Calculated properties

## bare AlN(10-10), O atom (in ClMoO2; bonded to Mo) of reacted MoO2Cl2 (split into ClMoO2 (on Al and N) and Cl (on Al)), coverage 1.08 per nm²
r2SCAN ΔSCF on r2SCAN+rVV10 geometries results
remark: its lab check passed, but had no case like this; other products may be lower
O 1s XPS peak position on a binding-energy scale zeroed at the adsorbate-free surface's vacuum level and calibrated with one measured line: 535.24 eV

## bcc Mo(110) / Al-terminated θ-CuAl2(110) junction, written bottom/top, 11:4 surface unit cells matched, mismatch strain up to 2.6%, each crystal twisted by 13° from the previous one (close-packed rows)
PBEsol + Landauer transport results
remark: the same calculation in r2SCAN missed its lab check on sharp joins of pure metals; an idealized interface; may not be converged; a lower structure may exist
specific resistance: 2.07 fΩ m²
R̄ (incident from bottom Mo): 72.2 %
mean interface reflection probability for electrons from the upper CuAl2: 63.3 %
area-normalised Landauer conductance, G/A: 0.3270 ×10¹⁵ S/m²

## gas-phase ligand exchange InCp + AlCl3 → InCl + AlCpCl2
collision-limit rate theory on ωB97M-V//ωB97X-D3(BJ) results
remark: not checked against measurements; no saddle was found, and the real rate may be far lower; one step's saddle wasn't found in DFT
log10 of an upper limit on the rate constant (cm³ molecule⁻¹ s⁻¹) at 100 °C in the high-pressure limit: -12.0
log10 of an upper limit on the rate constant (cm³ molecule⁻¹ s⁻¹) at 200 °C in the high-pressure limit: -11.4
log10 of an upper limit on the rate constant (cm³ molecule⁻¹ s⁻¹) at 300 °C in the high-pressure limit: -10.9
log10 of an upper limit on the rate constant (cm³ molecule⁻¹ s⁻¹) at 400 °C in the high-pressure limit: -10.6

## neutral Mn atom interacting with a neutral Te atom in vacuum, lowest electronic state found, classical scattering, repulsive part of the potential, vs. center-of-mass energy
scalar-relativistic Hartree-Fock results
remark: not checked against measurements
diffusion cross section at 100 eV: 4.75 Å²
diffusion cross section at 300 eV: 2.90 Å²
diffusion cross section at 1000 eV: 1.50 Å²
diffusion cross section at 3000 eV: 0.785 Å²

## aqueous oxidation of the Si-C bond of Si(OH)3-CH2SiH3 (a cluster model of SiC or SiCO) by HO2⁻, explicit solvation by 3 extra waters, 1 molar etchant, oxidation in more than one elementary step
r2SCAN-D4/SMD//B3LYP-D4 results
remark: this method missed its lab check
ΔGRC relative to isolated reactants (T = 25 °C): -16.8 kJ mol⁻¹
G_rel of the 1st TS (forming Si–O bond, 25 °C, zero at separated reactants): 26.6 kJ mol⁻¹
ΔGIM relative to the sum of the isolated reactants (adduct intermediate, T = 25 °C): 17.6 kJ mol⁻¹
Gibbs energy of the second transition state relative to the separated reactants (C-O forms, Si-C breaks, O-O breaks and H transfer, 25 °C): 58.1 kJ/mol
Gibbs free energy of the product complex relative to the separated reactants at 25 °C: -313.3 kJ mol⁻¹

## amorphous InGaZnO4 quenched at 3 K/ps, O atom (bonded to 2 In and 2 Zn; 3.13 Å from the defect) at an O vacancy holding one H (charge +1; as H on metal; the missing O was bonded to 2 In, 1 Ga and 1 Zn; nearest metals Ga at 1.6 Å, Zn at 2.0 Å, In at 2.2 Å, In at 2.6 Å and Zn at 3.3 Å)
HSE06 on r2SCAN geometries results
remark: such values missed their lab check; a learned potential made the glass
¹⁷O C_Q: -1.54 MHz

## monoclinic (P21/c) HfO2 with Sc on 6.25% of the cation sites and W on 3.12% of the cation sites, stress-free, one quasi-random Hf29Sc2WO64 cell
r2SCAN+rVV10 results
effective coordination number (ECN) of O: 3.4
mean bond length of oxygen atoms: 2.119 Å

## Ir(111) with a quarter monolayer of O adsorbed at fcc hollows in a (2×2) pattern, C atom (in CHO; bonded to H and O, and to O of the surface) of reacted HCHO (split into CHO (on Ir and O) and H (on Ir)), surface coverage 0.98 nm⁻²
RPBE ΔSCF on r2SCAN+rVV10 geometries results
remark: not checked against measurements; other products may be lower
C 1s binding energy plus the adsorbate-free surface's work function, minus the 1s binding energy of C bonded to 2 H and O in gaseous HCHO: -2.20 eV